| Compound | System | Theory | Remark | Result |
|---|---|---|---|---|
| amorphous SiO2 with 4.1 OH per nm² | reaction O-H* + Ru(EtCp)2 → O-Ru(EtCp)* + EtCpH (Ru(EtCp)2 = bis(ethylcyclopentadienyl)ruthenium) at a full inhibitor layer of butyltrihydroxysilane (bound by Si(nBu)(OH)3 + H* → SiC4H11O2* + H2O; 2.8 per nm²), less one molecule per cell,, 1.45 nm² cell | r2SCAN+rVV10 | not checked against measurements; one patch of a glass that a learned potential made; the separated products may be too high; the slab has a lower form | net reaction energy with reactants and products at infinite separation 1.40 eV |
| the reaction cyclo[CH2CH2CH2CHCH]* → cyclo[CH2CH2CHCHCH]* + H* on Si-terminated CoSi2(111) | - | r2SCAN+rVV10//rev-vdW-DF2 | not checked against measurements | energy change of the surface reaction, each species adsorbed on its own -0.06 eV |
| bare amorphous HfO2 | etch step (*Br)2(*O)2HfBr2 → the surface without it + HfBr4(g) (HfBr4 leaving; once the site has reacted with 4 HBr), 1.19 nm² cell | HSE06-D3(BJ)//r2SCAN+rVV10 | not checked against measurements; it's only for a move to another site; one patch of a glass that a learned potential made | reaction energy with the products still adsorbed 0.49 eV |
| surface reaction NCHO* + O* ⟶ NCO* + OH* on the Cu(111) slab | - | RPBE//rev-vdW-DF2 | not checked against measurements | energy change of the surface reaction, each species adsorbed on its own -1.22 eV |
| decomposition of adsorbed CH<sub>3</sub>C(O)NC to adsorbed CH<sub>3</sub> and adsorbed CNCO on the Co(0001) surface | - | r2SCAN+rVV10//rev-vdW-DF2 | not checked against measurements | energy change of the surface reaction, each species adsorbed on its own 0.72 eV |
| reaction AlCpI2* → AlI2* + (Cp)* on Al/Ir-terminated IrAl(110) | - | RPBE//rev-vdW-DF2 | this method puts whole depositions too far uphill | energy change of the surface reaction, each species adsorbed on its own 0.01 eV |
| hydroxylated MgO(111) with 13.1 bridging OH per nm² | reaction OH* + EtSH → SEt* + H2O (surface group's replacement), 0.91 nm² cell | ωB97M-V//r2SCAN+rVV10 | not checked against measurements; the product isn't quite the equation's | net reaction energy including product desorption, from separated reactants to separated products 0.75 eV |
| H loss from adsorbed MoO(NH<sub>2</sub>)(OH) to give MoO<sub>2</sub>(NH<sub>2</sub>)* and H* on β-Mo<sub>2</sub>N(001) with Mo/N termination | - | rev-vdW-DF2 | this method puts whole depositions too far uphill | energy change of the surface reaction, each species adsorbed on its own -0.62 eV |
| bare Ru(0001) | reaction HfCl4 → HfCl3* + Cl*, 1.01 nm² cell | optB88-vdW//r2SCAN+rVV10 | not checked against measurements | reaction energy before product desorption, relative to the separated reactants -2.32 eV |
| amorphous Si<sub>3</sub>N<sub>4</sub> with surface densities of 4.3 NH<sub>2</sub> and 4.3 NH per nm² | reaction Mo(CO)6 → Mo(CO)5* + CO at a full inhibitor layer of HCOOH (bound by HCOOH + NH2* → CHO2* + NH3; 4.3 per nm²), 1.16 nm² cell | ωB97M-V//r2SCAN+rVV10 | not checked against measurements; its edge-sharing tetrahedra may be unusually reactive; one patch of a glass that a learned potential made; the slab has a lower form | reaction energy before product desorption, relative to the separated reactants 0.32 eV |
| hydroxylated m-ZrO<sub>2</sub>(-111), OH_br density = 4.5 nm⁻² (br = bridging) | reaction O-H* + O-Hf(NMe2)3* → (O)2Hf(NMe2)2* + HNMe2 (later ligand exchange; following O-H* + Hf(NMe2)4 → O-Hf(NMe2)3* + HNMe2; the grafted Hf is bonded to two O of the surface), 1.33 nm² cell | rev-vdW-DF2//r2SCAN+rVV10 | not checked against measurements | ΔE<sub>r</sub> at the best site identified, products at infinite separation 0.77 eV |
| clean (110) surface of tungsten | reaction MoOF4 → MoF4* + O* at a full inhibitor layer of acetic acid (bound by AcOH → C2H3O2* + ½ H2; 7.4 per nm²), 1.48 nm² cell | rev-vdW-DF2//r2SCAN+rVV10 | not checked against measurements; the inhibitors move aside, over an unknown barrier | reaction energy before product desorption, relative to the separated reactants -0.52 eV |
| the reaction MoO2I* → MoOI* + O* on Mo(110) precovered with 6.2 O per nm² | 1.12 nm² cell | RPBE//rev-vdW-DF2 | this method puts whole depositions too far uphill; the layer rearranges into a higher form than its reference, and a lower one may exist | energy change of the surface reaction, each species adsorbed on its own -0.51 eV |
| elementary step O<sub>3</sub>* → O<sub>2</sub>* + O* on O-covered Ir(111) with 9.7 preadsorbed O atoms per nm² | 1.03 nm² cell | RPBE//rev-vdW-DF2 | not checked against measurements; the layer rearranges into a higher form than its reference, and a lower one may exist; it may split as it lands; the search may have missed a lower arrangement of the layer | energy change of the surface reaction, each species adsorbed on its own -0.82 eV |
| vitreous Hf<sub>2</sub>Si<sub>2</sub>O<sub>5</sub>N<sub>2</sub> | reaction Si-O + H2O → Si-OH + H-O of one molecule with one Si-O bond, at one 1.59 Å bond picked as typical, with the attacked Si bonded to 4 O, and the leaving O to 1 Si and 1 Hf at an angle of 129° to the bond | r2SCAN on r2SCAN+rVV10 geometries | the same calculation in r2SCAN+rVV10 missed its lab check on reaction energies; a learned potential made the glass; other bonds change too; the search is unsure in glasses with a metal; the attacked bond doesn't fully break | energy of reaction from the separated gas molecule and glass, negative when energetically favored 0.38 eV |
| the reaction Al(C2H5)Cl* → Al(C2H5)* + Cl* on Al-terminated θ-CuAl2(001) | - | RPBE//rev-vdW-DF2 | this method puts whole depositions too far uphill | energy change of the surface reaction, each species adsorbed on its own 0.18 eV |